First-principles data

Na4Ag4SeSTe2 (space group I4mm), neutral Te vacancy, 24-atom cell, from the pure elements; r²SCAN; E<sub>form</sub> 2.22 eV